At the PBEsol on HSE06 geometries level, a Si dangling bond (backed by three Si) with added F (charge 0; 0.6 Å into the Si from the interface; nearest its centre are F at 0.8 Å, Si at 0.8 Å and Si at 2.7 Å) in a stack of nitrided SiO2 on Si(001) (remark: atoms' shifts narrowly missed their lab check; one small model of the interface) shows an initial-state Si 2p binding-energy shift caused by the defect (one atom 4.1 Å from the defect's centre) of 0.03 eV, an initial-state Si 2p binding-energy shift caused by the defect (one atom 4.3 Å from the defect's centre, the lower in value of 2 sorts there) of 0.00 eV, an initial-state Si 2p binding-energy shift caused by the defect (one atom 4.3 Å from the defect's centre, the higher in value of 2 sorts there) of 0.06 eV and an initial-state Si 2p binding-energy shift caused by the defect (one atom 4.4 Å from the defect's centre) of 0.01 eV.

According to PBEsol on HSE06 geometries, a Si dangling bond (backed by two Si and one O) with added OH (charge 0; 0.2 Å into the amorphous SiO2 from the Si/SiO2 interface at the channel's upper face; nearest its centre are O at 0.5 Å, H at 1.0 Å and Si at 1.3 Å) in a stack of HfO2 on SiO2/Si(001) (remark: atoms' shifts narrowly missed their lab check; one small model of the interface) has an initial-state Si 2p binding-energy shift caused by the defect (one atom 3.2 Å from the defect's centre) of 0.06 eV, an initial-state O 1s binding-energy shift caused by the defect (one atom 3.3 Å from the defect's centre) of 0.20 eV, an initial-state Si 2p binding-energy shift caused by the defect (one atom 3.4 Å from the defect's centre) of 0.15 eV, an initial-state O 1s binding-energy shift caused by the defect (one atom 3.4 Å from the defect's centre) of -0.06 eV, an initial-state O 1s binding-energy shift caused by the defect (one atom 3.5 Å from the defect's centre) of 0.01 eV and an initial-state Si 2p binding-energy shift caused by the defect (one atom 3.7 Å from the defect's centre) of -0.01 eV.

At the PBEsol on HSE06 geometries level, a Si dangling bond (backed by two C and one N) (charge +1; 0.9 Å into the 4H-SiC from the interface; nearest its centre are Si at 0.0 Å, N at 1.7 Å and C at 1.8 Å) in a stack of model of the nitrided SiO2–4H-SiC(11-20) interface (remark: atoms' shifts narrowly missed their lab check; one small model of the interface) shows an initial-state Si 2p binding-energy shift caused by the defect (one atom 0.0 Å from the defect's centre) of 1.73 eV, an initial-state N 1s binding-energy shift caused by the defect (one atom 1.7 Å from the defect's centre) of 1.14 eV, an initial-state C 1s binding-energy shift caused by the defect (mean over 2 atoms 1.8 Å from the defect's centre) of 1.10 eV, an initial-state Si 2p binding-energy shift caused by the defect (mean over 2 atoms 2.8 Å from the defect's centre) of 0.73 eV, an initial-state Si 2p binding-energy shift caused by the defect (one atom 2.9 Å from the defect's centre) of 0.75 eV and an initial-state Si 2p binding-energy shift caused by the defect (mean over 3 atoms 3.1 Å from the defect's centre, the lower in value of 2 sorts there) of 0.54 eV.

According to PBEsol on HSE06 geometries, a Si dangling bond (backed by two Si and one Ge) (charge -1; 0.6 Å into the Si0.75Ge0.25 from the interface; nearest its centre are Si at 0.0 Å, Si at 2.3 Å and Si at 2.3 Å) in a stack of SiO2 on Si0.75Ge0.25(110) strained to Si (remark: atoms' shifts narrowly missed their lab check; one small model of the interface) has an initial-state Si 2p binding-energy shift caused by the defect (one atom 0.0 Å from the defect's centre) of -0.98 eV, an initial-state Si 2p binding-energy shift caused by the defect (mean over 2 atoms 2.3 Å from the defect's centre) of -0.52 eV, an initial-state Ge 2p binding-energy shift caused by the defect (one atom 2.3 Å from the defect's centre) of -0.49 eV, an initial-state O 1s binding-energy shift caused by the defect (mean over 3 atoms 3.2 Å from the defect's centre, the lower in value of 2 sorts there) of -0.46 eV, an initial-state O 1s binding-energy shift caused by the defect (one atom 3.2 Å from the defect's centre, the higher in value of 2 sorts there) of -0.36 eV and an initial-state Si 2p binding-energy shift caused by the defect (one atom 3.4 Å from the defect's centre) of -0.41 eV.